transition-state theory on HSE06-D3(BJ)//r2SCAN+rVV10 with a ωB97M-V cluster correction run on α-cristobalite SiO₂(101) surface with 4.9 single silanols/nm², etch step (*O)SiF3 + NH3(g) → *OH + SiF3(NH2)(g) (NH3 breaking the last Si-O back bond; once the site has reacted with 2 HF), cell area 1.63 nm² (remark: r2SCAN+rVV10 missed its lab check on barriers; a higher saddle may lie on the way; a lower path may exist) finished: decadic logarithm of the barrier-crossing frequency per vacant site in s⁻¹ from the gas at 1 Torr and 250 °C = -6.2, decadic logarithm of the barrier-crossing frequency per vacant site in s⁻¹ from the gas at 1 Torr and 600 °C = -3.1, common logarithm of the rate coefficient in s⁻¹ for crossing the barrier from the adsorbed state at 25 °C = -13.2, common logarithm of the rate coefficient in s⁻¹ for crossing the barrier from the adsorbed state at 250 °C = -1.8, common logarithm of the rate coefficient in s⁻¹ for crossing the barrier from the adsorbed state at 600 °C = 4.3
transition-state theory on HSE06-D3(BJ)//r2SCAN+rVV10 run on H-passivated Si(001)-2×1, except at the reaction site, with a single Ge atom in the closest non-bonded top-layer site of the same type, reaction Si2H6(g) → SiH3* + SiH3* (dissociative adsorption) at the two atoms of one dimer (bare Si and bare Si), 2.36 nm² supercell (remark: r2SCAN+rVV10 missed its lab check on barriers) finished: log10 of the number of barrier crossings per second per free site from the gas at 1 Torr, 400 °C = 3.0, log10 of the number of barrier crossings per second per free site from the gas at 1 Torr, 600 °C = 2.8, log10 of the number of barrier crossings per second per free site from the gas at 1 Torr, 800 °C = 2.6, log10 of the number of barrier crossings per second per free site from the gas at 1 Torr, 1000 °C = 2.6, log10 of the rate coefficient in s⁻¹ for crossing the barrier out of the adsorbed state at 400 °C = 9.5, log10 of the rate coefficient in s⁻¹ for crossing the barrier out of the adsorbed state at 600 °C = 10.0
transition-state theory on ωB97M-V//r2SCAN+rVV10 with a CCSD(T) cluster correction run on otherwise hydrogen-covered (000-1) face of 4H-SiC with bilayer steps, reaction C2H2(g) → C2H2* (addition to dangling bonds; one C atom bonds to the bare site) at a bare Si atom at a step's edge, next to an H-covered Si atom, in-plane cell area 2.62 nm² (remark: r2SCAN+rVV10 missed its lab check on barriers; a lower path may exist) finished: log10 of the number of barrier crossings per second per free site from the gas at 1 Torr, 1100 °C = 4.1, log10 of the number of barrier crossings per second per free site from the gas at 1 Torr, 1350 °C = 4.2, log10 of the number of barrier crossings per second per free site from the gas at 1 Torr, 1600 °C = 4.2
transition-state theory on rev-vdW-DF2//r2SCAN+rVV10 run on β-Si3N4(0001) with 6.0 OH and 6.0 NH per nm², etch step (*N)2SiF2 + H2O(g) → (*N)SiF2(OH) + *NH (H2O breaking the Si-N back bond; once the site has reacted with 1 HF; the site also has a dative bond to *NH2), 1.50 nm² cell (remark: r2SCAN+rVV10 missed its lab check on barriers; the surface is metastable, as it has a lower form) finished: decadic logarithm of the barrier-crossing frequency per vacant site in s⁻¹ from the gas at 1 Torr and 250 °C = -0.9, decadic logarithm of the barrier-crossing frequency per vacant site in s⁻¹ from the gas at 1 Torr and 600 °C = 0.1, common logarithm of the rate coefficient in s⁻¹ for crossing the barrier from the adsorbed state at 25 °C = -3.9, common logarithm of the rate coefficient in s⁻¹ for crossing the barrier from the adsorbed state at 250 °C = 2.9, common logarithm of the rate coefficient in s⁻¹ for crossing the barrier from the adsorbed state at 600 °C = 6.5
transition-state theory on rev-vdW-DF2//r2SCAN+rVV10 run on Si(100)-(2×1), with one I on each dimer atom, etch step (*Si)2(*SiI)SiI + HI(g) → (*Si)2SiI2 + *SiHI (HI breaking the Si-Si dimer bond), 1.18 nm² cell (remark: r2SCAN+rVV10 missed its lab check on barriers; a lower path may exist; includes the strain of a crowded layer) finished: common logarithm of the reaction frequency per free site in s⁻¹ at 25 °C, gas supplied at 1 Torr = -31.7, common logarithm of the reaction frequency per free site in s⁻¹ at 250 °C, gas supplied at 1 Torr = -17.4, common logarithm of the reaction frequency per free site in s⁻¹ at 600 °C, gas supplied at 1 Torr = -9.7, log10 of the unimolecular rate constant in s⁻¹ at 25 °C, adsorbed state to transition state = -25.2, log10 of the unimolecular rate constant in s⁻¹ at 250 °C, adsorbed state to transition state = -9.6
transition-state theory on HSE06-D3(BJ)//r2SCAN+rVV10 run on monolayer h-BN, etch step F2(g) → F (near the surface, with no covalent bond to it) + F (on 1 B) (F2 breaking its F-F bond), cell area 1.35 nm² (remark: not checked against measurements; a spin crossing wasn't calculated) finished: decadic logarithm of the barrier-crossing frequency per vacant site in s⁻¹ from the gas at 1 Torr and 25 °C = -4.3, decadic logarithm of the barrier-crossing frequency per vacant site in s⁻¹ from the gas at 1 Torr and 250 °C = -1.0, decadic logarithm of the barrier-crossing frequency per vacant site in s⁻¹ from the gas at 1 Torr and 600 °C = 0.9